{"compound": "Sn2Sc2La2N", "space_group": "I4/mmm", "system": "with the lattice vectors of La2Sc2Ge2N", "method": "r2SCAN meta-GGA", "resistivity from phonons at 300 K (in the basal plane) [μΩ cm]": 101.9, "resistivity from phonons at 300 K (along c) [μΩ cm]": 101.8, "electron-phonon coupling constant λ": 0.347, "electrons' mean free path at 300 K [nm]": 2.816}
{"compound": "Nb6CN2", "space_group": "P-31m", "method": "r2SCAN meta-GGA", "resistivity from phonons at 300 K (in the basal plane) [μΩ cm]": 28.30, "resistivity from phonons at 300 K (along c) [μΩ cm]": 22.74, "electron-phonon coupling constant λ": 0.346, "electrons' mean free path at 300 K [nm]": 7.060}
{"compound": "Cu4Zn2Ca", "space_group": "I4/mmm", "method": "r2SCAN meta-GGA", "resistivity from phonons at 300 K (in the basal plane) [μΩ cm]": 11.69, "resistivity from phonons at 300 K (along c) [μΩ cm]": 12.13, "electron-phonon coupling constant λ": 0.342, "electrons' mean free path at 300 K [nm]": 10.79}
{"compound": "Ta3TiC2P2", "space_group": "P3m1", "system": "with the lattice vectors of TiV3C2P2", "method": "r2SCAN meta-GGA", "resistivity from phonons at 300 K (in the basal plane) [μΩ cm]": 9.446, "resistivity from phonons at 300 K (along c) [μΩ cm]": 8.885, "electron-phonon coupling constant λ": 0.246, "electrons' mean free path at 300 K [nm]": 16.10}
{"compound": "AlCu2BaS4", "space_group": "I-42m", "method": "r2SCAN meta-GGA", "remark": "doubtful", "resistivity from phonons at 300 K (in the basal plane) [μΩ cm]": 106.9, "resistivity from phonons at 300 K (along c) [μΩ cm]": 216.7, "electron-phonon coupling constant λ": 0.617, "electrons' mean free path at 300 K [nm]": 2.954}
{"compound": "CaVB4", "space_group": "P6/mmm", "system": "on the lattice of CaNbB4", "method": "GGA-PBEsol", "resistivity from phonons at 300 K (in the basal plane) [μΩ cm]": 20.50, "resistivity from phonons at 300 K (along c) [μΩ cm]": 48.98, "electron-phonon coupling constant λ": 0.410, "electrons' mean free path at 300 K [nm]": 5.444}
{"compound": "MoTaSi", "space_group": "P-62m", "method": "r2SCAN meta-GGA", "resistivity from phonons at 300 K (in the basal plane) [μΩ cm]": 80.86, "resistivity from phonons at 300 K (along c) [μΩ cm]": 36.99, "electron-phonon coupling constant λ": 0.294, "electrons' mean free path at 300 K [nm]": 5.508}
{"compound": "Pd2TiCa", "space_group": "P4/mmm", "method": "r2SCAN meta-GGA", "resistivity from phonons at 300 K (in the basal plane) [μΩ cm]": 17.86, "resistivity from phonons at 300 K (along c) [μΩ cm]": 39.42, "electron-phonon coupling constant λ": 0.316, "electrons' mean free path at 300 K [nm]": 6.241}
{"compound": "AlZnPdRh", "space_group": "P4mm", "system": "with the lattice vectors of RhPdZnGa", "method": "GGA-PBEsol", "resistivity from phonons at 300 K (in the basal plane) [μΩ cm]": 7.005, "resistivity from phonons at 300 K (along c) [μΩ cm]": 9.703, "electron-phonon coupling constant λ": 0.196, "electrons' mean free path at 300 K [nm]": 23.22}
{"compound": "Al3CuLu2", "space_group": "P3m1", "system": "with the lattice vectors of Y2CuAl3", "method": "GGA-PBEsol", "resistivity from phonons at 300 K (in the basal plane) [μΩ cm]": 20.67, "resistivity from phonons at 300 K (along c) [μΩ cm]": 107.9, "electron-phonon coupling constant λ": 0.241, "electrons' mean free path at 300 K [nm]": 9.344}
{"compound": "VTaB4", "space_group": "P6/mmm", "method": "GGA-PBEsol", "resistivity from phonons at 300 K (in the basal plane) [μΩ cm]": 9.452, "resistivity from phonons at 300 K (along c) [μΩ cm]": 11.83, "electron-phonon coupling constant λ": 0.471, "electrons' mean free path at 300 K [nm]": 7.735}
{"compound": "Al3RhIr2Mg3", "space_group": "P-62m", "method": "r2SCAN meta-GGA", "resistivity from phonons at 300 K (in the basal plane) [μΩ cm]": 12.73, "resistivity from phonons at 300 K (along c) [μΩ cm]": 33.64, "electron-phonon coupling constant λ": 0.404, "electrons' mean free path at 300 K [nm]": 8.529}